Calculated properties

[AMSET (on r²SCAN's bands)] Mg2In2Se5 (magnesium indium selenide) (space group #164), wavelength: 670, thickness: 2000, diameter: 20, bias: 3, gap: HSE06, bands: semilocal, shift: 0.52 (remark: with an input set by hand): electron mobility in the photodiode = 205.8 cm² V⁻¹ s⁻¹, hole drift mobility in the photodiode = 11.5 cm² V⁻¹ s⁻¹
[AMSET (on r²SCAN's bands)] orthorhombic InS (space group Pnnm), wavelength: 405, thickness: 500, diameter: 20, bias: 1.2, gap: G0W0, bands: semilocal: electron mobility in the photodiode = 117.4 cm² V⁻¹ s⁻¹, hole drift mobility in the photodiode = 70.8 cm² V⁻¹ s⁻¹